DFT results

CdPb5S4Se2 [C2/m]
functional: PBE
remark: doubtful
average electron effective mass: 0.23 m0